{"compound": "InCu7O4", "space_group": "C2/m, monoclinic", "system": "+2.25% (001) biaxial strain", "method": "DFT-PBEsol", "longest center-to-vertex distance in the Cu coordination polyhedron [Å]": 1.849, "strain perpendicular to the (001) plane [%]": -3.622}
{"compound": "CuPd5P2As2", "space_group": "Fmm2, orthorhombic", "system": "+1.2% (010) biaxial strain", "method": "DFT-PBEsol", "longest center-to-vertex distance in the Cu coordination polyhedron [Å]": 2.876, "strain perpendicular to the (010) plane [%]": -1.485}
{"compound": "RuCuAl2", "space_group": "Cmme, orthorhombic", "method": "DFT-r2SCAN", "longest center-to-vertex distance in the Cu coordination polyhedron [Å]": 2.884}
{"compound": "RhCu", "space_group": "Cmmm, orthorhombic", "system": "at 6 GPa", "method": "DFT-r2SCAN", "longest center-to-vertex distance in the Cu coordination polyhedron [Å]": 2.672, "dilatation ΔV/V [%]": -2.689}
{"compound": "PtCu3Al8", "space_group": "C222, orthorhombic", "system": "-2% (100) biaxial strain", "method": "DFT-PBEsol", "longest center-to-vertex distance in the Cu coordination polyhedron [Å]": 2.582, "strain perpendicular to the (100) plane [%]": 1.742}
{"compound": "Na2Cu2TeO6", "space_group": "C2/m, monoclinic", "system": "+1.5% [001] uniaxial strain", "method": "DFT-PBEsol", "longest center-to-vertex distance in the Cu coordination polyhedron [Å]": 1.980, "average Poisson strain [%]": -0.194}
{"compound": "CoCu", "space_group": "Cmmm, orthorhombic", "system": "at 20 GPa", "method": "DFT-PBEsol", "longest center-to-vertex distance in the Cu coordination polyhedron [Å]": 2.808, "dilatation ΔV/V [%]": -7.916}
{"compound": "Co4Ni3Cu", "space_group": "Pmmm, orthorhombic", "system": "at 2 GPa", "method": "DFT (LDA)", "longest center-to-vertex distance in the Cu coordination polyhedron [Å]": 2.450, "dilatation ΔV/V [%]": -0.790}